First-principles data

We ran DD-r2SCAN on substitutional oxygen on the nitrogen site in beta-Si3N4 (most stable configuration of each charge state) (remark: a doubtful state; not checked against measurements) and found that its trap level Et − Ev (+/-) is 4.59 eV, its pressure coefficient of the (+1/-1) charge transition level with respect to the valence band edge is 9 meV/GPa and its d[EC − ε(+1/-1)]/dP is 5 meV/GPa.
We ran rev-vdW-DF2 on the Al3Ta(213) surface [I4/mmm] (outer planes as cut: Ta/Al/Al/Al at depths of 0.0/0.4/0.7/1.1 Å, axes: 3.8 × 3.8 × 8.6 Å) (remark: not checked against measurements) and found that its work function is 4.12 eV. Experiment gives Al3Ta (phase not stated) a work function of 3 eV (1500 K, approximate).